DFT results

SnLi in #10, r²SCAN meta-GGA geometry, axes labelled c, a, b from longest to shortest / r²SCAN + Boltzmann transport with a constant mean free path (remark: not checked against measurements) / transverse orbital magnetoresistance Δρ/ρ (averaged over three axes, with field times mean free path at 100 T nm) 3.0 % / transverse orbital magnetoresistance Δρ/ρ (averaged over three axes, with field times mean free path at 1000 T nm) 55 % / longitudinal orbital magnetoresistance Δρ/ρ (averaged over three axes, with field times mean free path at 100 T nm) 1.5 % / longitudinal orbital magnetoresistance Δρ/ρ (averaged over three axes, with field times mean free path at 1000 T nm) 29 %
a shorted capacitor of polar (Pca21) Hf0.5Zr0.5O2 (001) between Rh(111) electrodes, 8 cation planes thick, ordered alloy, fcc Rh strained to fit the film, abrupt single-domain model, polarization counted from cubic fluorite / LDA on r²SCAN+rVV10 geometries (remark: the same calculation in r2SCAN+rVV10 missed its lab check; the electrode is strained by up to 5.4%; includes any change in the interface's bonding) / change in the electron barrier on polarization switching (pointing away from the electrode minus toward it) -0.23 eV
incorporated water (one molecule, as H2O or two hydroxyls) in low-density InGaZnO4 glass (ρ = 5.53 g·cm⁻³), mean over sites beside voids, Fermi level at the conduction band minimum, against water vapour / r²SCAN (remark: a learned potential made the glass; not checked against measurements, and a related check on crystals missed; without dispersion) / formation energy (charge 0, as two hydroxyls) -1.39 eV / formation energy (charge 0, as a whole molecule) -0.99 eV
wurtzite GaN, v_Ga–H_i complex, charge -2, Cs symmetry, local vibrational mode: the 4th highest of 4, mostly of atoms other than the defect's H, in a phonon gap / r²SCAN (remark: its lab check passed, but had no case like this) / harmonic wavenumber 474 cm-1 / harmonic wavenumber (D in place of the defect's H) 463 cm-1 / harmonic wavenumber (¹⁵N in place of ¹⁴N at an N 1.03 Å from the defect's H) 463 cm-1
SiO2(101) (α-cristobalite, 4.9 single silanols/nm²), band of the twist of CH2 bonded to C and Si (mixed with the rock of CH3 bonded to C; the lower in wavenumber of 2 such; one mode per cell) at the reacting site after the step O-H* + Si(nPr)(OMe)3 → O-Si(nPr)(OMe)2* + MeOH, 1.6 nm² surface cell / r²SCAN+rVV10 (remark: such values missed their lab check in r2SCAN+rVV10; the product may have lower forms) / harmonic wavenumber 1011 cm-1
reactant complex of the gas-phase ligand exchange Mo(CH2CHCH2)Cp(CO)2 + Zn(C2H5)2 → Mo(C2H5)Cp(CO)2 + Zn(CH2CHCH2)(C2H5), multiplicity = 1 / ωB97M-V//ωB97X-D3(BJ) (remark: not checked against measurements) / enthalpy at 298 K relative to the separated reactants 21.8 kJ/mol
reaction MoOCl4(g) + e⁻ → MoOCl3⁺(g) + Cl(g) + 2e⁻ / ωB97M-V//ωB97X-D3(BJ) (remark: not checked against measurements) / thermochemical threshold energy at 0 K 10.67 eV
NO adsorbate on the clean (110) surface of tungsten, molecularly adsorbed at 0.88 per nm² / r²SCAN+rVV10 (remark: at best metastable, as a reacted form is lower in r2SCAN+rVV10) / shortest bond from adsorbate N to surface W 2.02 Å / shortest bond from adsorbate O to surface W 1.96 Å / largest change in N-O bond length on adsorption 0.296 Å